LDA run on La-doped wurtzite Al₀.₆₇Sc₀.₃₃N with La on 16.7% of cation sites, (0001) film at -3% biaxial strain, one quasi-random Al24Sc16La8N48 cell (remark: not checked against measurements) finished: lattice parameter a = 3.290 Å, c-axis lattice constant = 5.279 Å